With PBEsol on r2SCAN+rVV10 geometries, we obtain for a free-standing (111) film of 5 cation layers cut from monoclinic (P21/c) HfO2 (with 1 × (O added as a peroxide) on each face per 49 Å² cell) (remark: not checked against measurements) a surface energy σ (mean of both faces, relative to the crystal and free O2 at 0 K) of 1.47 J/m^2, an excess energy over the bulk monoclinic (P21/c) polymorph and free O2 molecules at 0 K of 446.0 meV per cation, an E_ads per O bound as peroxide (vs. bare film + O2, negative if favorable) of 0.210 eV and a magnitude of the vacuum potential step across the slab of 0.00 eV.
Calculations on a freestanding (100)-oriented antipolar Pbca Hf0.5Zr0.5O2 thin film with a thickness of 6 cation layers ((hkl) in the 10.0 × 5.2 × 5.1 Å cell setting, Hf/Zr ordered in alternate planes, 2×1 in-plane supercell, no adsorbates) with r2SCAN+rVV10 (remark: not checked against measurements) yield a surface energy σ (mean of both faces) of 2.10 J/m^2, an energy above the bulk monoclinic (P21/c) polymorph of 600.3 meV per cation, an E_rel of the parent crystal (reference: bulk monoclinic P21/c) of 21.6 meV per cation and a magnitude of the vacuum potential step across the slab of 0.00 eV.
With HSE06 on r2SCAN+rVV10 geometries, we obtain for a free-standing brookite TiO2 nanosheet with (100) faces and 6 cation layers (Miller indices based on a 9.2 × 5.4 × 5.1 Å unit cell, relaxed in-plane lattice constants, areas taken before relaxation, unpassivated) (remark: not checked against measurements) a surface energy σ (mean of both faces) of 0.92 J/m^2 and a magnitude of the vacuum potential step across the slab of 0.00 eV.
With LDA on r2SCAN+rVV10 geometries, we obtain for a freestanding ZrO2 membrane with (-101) faces and 8 cation layers, derived from the monoclinic P21/c polymorph (HF uptake: 1 per 35 Å² per face) (remark: not checked against measurements) a surface energy σ (mean of both faces, relative to the crystal and free HF at 0 K) of 0.47 J/m^2, an excess energy over the bulk monoclinic (P21/c) polymorph and free HF molecules at 0 K of 129.2 meV per cation and an integral adsorption energy per HF, starting from the uncovered film (negative for exothermic uptake) of -2.316 eV.